Computed values

O atom elimination from SnOF upon gas-phase electron capture to leave the SnF⁻ anion / r2SCAN-D4//ωB97X-D3(BJ) (remark: not checked against measurements) / thermodynamic threshold (T = 0 K) 2.39 eV
mono-H-terminated Si(111), one H per top-layer Si, etch step I(g) → I (on the site's own Ge), with the surface's Ge-I parted (the first reaction of I• near the Ge-Si back bond of (*Si)GeI3), A = 1.15 nm² per surface cell / HSE06-D3(BJ)//r2SCAN+rVV10 (remark: not checked against measurements; without the halogen atom's spin-orbit coupling) / ΔE$_{ads}$ before reaction (negative if bound) -0.59 eV / ΔE$_{rxn}$ (separated reactants → product) -0.62 eV
structural model 2 of the Si(001)/SiO$_2$ interface, Si dangling bond (backed by three Si, a centre of the Pb family) near the interface, 1.3 Å on the Si side of interface 2, E$_F$ − E$_{VBM}$(Si) = 0, against free H$_2$ molecules / HISS (remark: one site in one model; not checked against measurements) / ΔE$_f$ (q = +1) from the H-terminated site 1.26 eV / ΔE$_f$ (q = 0) from the H-terminated site 1.19 eV / ΔE$_f$ (q = -1) from the H-terminated site 2.26 eV
the gas-phase reaction GeH3(OEt) → GeH3(OH) + C2H4 / ωB97M-V//PBE0-D3(BJ) (remark: not checked against measurements) / 298 K reaction enthalpy 58.4 kJ/mol / free energy change ΔG for the reaction at 298 K, 1 bar 12 kJ/mol / free energy change ΔG for the reaction at 500 K, 1 bar -21 kJ/mol / free energy change ΔG for the reaction at 700 K, 1 bar -54 kJ/mol